MoS2, sheet by revPBE → conduction band minimum below the vacuum level 4.31 eV
NiAs-type MoN (P63/mmc), +1% uniaxial strain along [11-20] by MACE-MPA-0 (machine-learned potential) → strain energy E_s 1.554 meV per atom, uniaxial tensile stress (negative in compression) 4.951 GPa
NiCrS2Br2, sheet by optB86b-vdW (remark: doubtful) → spin polarisation of the electronic states near the Fermi level -40.41 %
Si3TaV4 (I4/mcm, no. 140) by PET-OMAD-S (machine-learned potential) → elastic constant C44 79.16 GPa, Poisson's ratio (Voigt–Reuss–Hill average) 0.265, longitudinal wave speed c_L in a polycrystal 6.745 km/s, S-wave velocity of the polycrystalline material 3.817 km/s, Debye temperature from elastic wave velocities 531.4 K